CH3O_ad on the molybdenum (321) facet already bearing Cp ligands at a surface density of 2.4 nm⁻², supercell area of 1.67 nm² by rev-vdW-DF2 (remark: this method missed its lab check on clean surfaces; the layer has a lower arrangement that the search missed; the clean surface's cell may differ in width) => ΔE_ads relative to the clean surface (positive = weaker adsorption) 0.37 eV
N2H4 adsorbed on a (111) rhodium surface already carrying 1.9 ethylcyclopentadienyl ligands per square nanometer, supercell area of 1.57 nm² by RPBE//rev-vdW-DF2 (remark: the same calculation in rev-vdW-DF2 missed its lab check on clean surfaces; the clean surface's cell may differ in width) => ΔE_ads relative to the clean surface (positive = weaker adsorption) 0.00 eV
CH3CHOH adsorbed on Ru(0001) precovered with 3.1 Me-amd per nm², 1.59 nm² cell, Me-amd: N,N'-dimethylacetamidinate by optB88-vdW//rev-vdW-DF2 (remark: the same calculation in rev-vdW-DF2 missed its lab check on clean surfaces; the clean surface's cell may differ in width) => ΔE_ads relative to the clean surface (positive = weaker adsorption) 0.82 eV
HCO adsorbed on Ir(211) precovered with 1.6 (Cp) per nm², 1.82 nm² cell by r2SCAN+rVV10//rev-vdW-DF2 (remark: the same calculation in rev-vdW-DF2 missed its lab check on clean surfaces; the clean surface's cell may differ in width) => ΔE_ads relative to the clean surface (positive = weaker adsorption) 0.05 eV